Calculations on interstitial H in a-InGaZnO<sub>4</sub> at a reduced density of 4.75 g/cm³ (+1 charge state, hydroxyl O coordinated to Ga (1.97 Å), In (2.14 Å) and Zn (2.47 Å), H 2.16 Å from its second-nearest O) with r²SCAN (remark: a learned potential made the glass; this method's wavenumbers just missed their lab check) yield a calculated harmonic O-H stretch frequency of 3452 cm-1, a d_O-H of 0.981 Å and a net charge on H by Bader partitioning of 0.62 e.